Hf6In2N (P-3m1), (0001) surface, 5.1 Å film by r2SCAN+SOC => near-Fermi-level density of states (DOS, window half-width ≈ 0.2 eV) 1.080 states/eV per atom
HfAuN (Pmmn), (010) surface, 10.1 Å film by DFT (r2SCAN) (remark: doubtful) => near-Fermi-level density of states (DOS, window half-width ≈ 0.2 eV) 0.256 states/eV per atom
Hf$_3$SiC(110) slab (Cmcm), 13.0 Å film by hybrid DFT (HSE06) => near-Fermi-level density of states (DOS, window half-width ≈ 0.2 eV) 0.390 states/eV per atom
Nb$_2$Co$_2$In(100) slab (P4/mbm), 7.0 Å film by r2SCAN+rVV10 => near-Fermi-level density of states (DOS, window half-width ≈ 0.2 eV) 0.875 states/eV per atom
Fe$_3$Pt$_4$Ni$_2$(100) slab (C2/m), 11.8 Å film by AM05 => near-Fermi-level density of states (DOS, window half-width ≈ 0.2 eV) 1.060 states/eV per atom, electron spin polarization in an energy window around E$_F$ -51.35 %, maximum local spin moment 3.155 Bohr magnetons
TiNbSe (P4/nmm), 2D sheet, 2 layers by LDA (VWN) => near-Fermi-level density of states (DOS, window half-width ≈ 0.2 eV) 0.635 states/eV per atom
Ta9Nb2 (C2/m), (110) surface, 8.9 Å film by HSE12 => near-Fermi-level density of states (DOS, window half-width ≈ 0.2 eV) 0.773 states/eV per atom
Sc$_3$MnAl$_3$Si$_2$(10-10) slab (P-62m), 5.7 Å film by hybrid DFT (HSE06) (remark: not the ground state) => near-Fermi-level density of states (DOS, window half-width ≈ 0.2 eV) 0.344 states/eV per atom, electron spin polarization in an energy window around E$_F$ -39.12 %, maximum local spin moment 3.714 Bohr magnetons
SrPtGa$_3$ (Cmcm) by hybrid DFT (HSE06) => near-Fermi-level density of states (DOS, window half-width ≈ 0.2 eV) 0.241 states/eV per atom
CsBiN (C2/m) by DFT (LDA) => near-Fermi-level density of states (DOS, window half-width ≈ 0.2 eV) 0.559 states/eV per atom
AuCu$_2$Zn(100) slab (I-4m2), 5.6 Å film by r2SCAN+rVV10 => near-Fermi-level density of states (DOS, window half-width ≈ 0.2 eV) 0.306 states/eV per atom
WRu6Al5 (Cmmm), (010) surface, 19.0 Å film by hybrid DFT (HSE06) => near-Fermi-level density of states (DOS, window half-width ≈ 0.2 eV) 0.304 states/eV per atom